DFT results

According to PBE+D3(BJ), As substituting for S (site 2 of 5) in Ti3S5Se (P3m1) (1 in 20) has a DOS near EF (about ±0.4 eV) of 0.290 states/eV per atom. At the PET-MAD-S 1.6+D3(BJ) (machine-learned potential) level, ordered Ba0.25Sr0.75F2 (Pm-3m) shows an atomic volume of 16.9 Å³/atom. According to r2SCAN, a neutral Ir-on-Ni antisite (next to 4 Ge and 2 Si) in Ni3IrGe2Si2 (I4mm) (32-atom cell) has a DOS near EF (about ±0.4 eV) of 0.235 states/eV per atom. According to revPBE+D3(BJ), Si_{Ge}^{0} in Zn2SiGeAs4 (I-4) (40-site supercell, all Δμ = 0 relative to the elemental phases) (remark: doubtful: it includes the strain energy of another functional's geometry) has an energy of formation of -0.11 eV. According to PBEsol, Ga substituting for Ge in HfGeO4 (I41/a) (1 in 4) has a total magnetization of the cell of 1 μB and a largest on-site spin moment of 0.096 μB. At the WC level, Se substituting for Br in CsK3Br4 (Im-3m) (25% Se) shows a total magnetization of the cell of 1 μB and a largest on-site spin moment of 0.902 μB. According to PBEsol, H_{i}^{0} in macedonite (lead titanate) (supercell of 30 atoms) has a maximum atomic displacement in the host lattice of 0.216 Å. According to r2SCAN, Ta2HfC3 (I4/mmm) has a DOS near EF (about ±0.4 eV) of 0.274 states/eV per atom. At the LDA level, V_{Zr}^{0} in scheelite-type zirconium silicate (24-site supercell, all Δμ = 0 relative to the elemental phases) (remark: doubtful: it includes the strain energy of another functional's geometry) shows an energy of formation of 17.75 eV. According to PBEsol, β-cobalt has a cell parameter a of 3.475 Å, a ρ_calc of 9.329 g/cm^3, a mean nearest-neighbour distance of 2.457 Å and a mean interatomic distance between cobalt and its 12 nearest neighbouring atoms of 2.457 Å. As measured, it has a = 3.545 Å (fcc, bulk) and a density of 8.8 g/cm³ (fcc, 298 K). According to MACE-MPA-0 (machine-learned potential), Ga substituting for Si (site 4 of 7) in GeSi7 (P21/m) (1 in 28) has a substitution energy of 0.33 eV. According to revTPSS, B_{i}^{0} in AlB2-type manganese diboride (24-atom supercell, B-rich conditions) (remark: doubtful: it includes the strain energy of another functional's geometry) has an energy of formation of 4.09 eV. At the PBEsol level, a (110) film of IrAl (about 11 Å thick, with Ga for the outermost Al) shows a DOS near EF (about ±0.2 eV) of 0.323 states/eV per atom. According to PET-OMat-S (machine-learned potential), FeLiSSe (P3m1) has a lowest optical-branch frequency at the BZ center (negative for an imaginary mode) of 60.10 cm^-1. According to PBE, a (10-10)-cut slab of CV2 (≈10 Å thick, V → W substitution at the outermost V sites) has a DOS near EF (about ±0.2 eV) of 0.584 states/eV per atom. At the PBEsol level, IrWO4 (P-42_1m) shows a DOS near EF (about ±0.4 eV) of 0.460 states/eV per atom.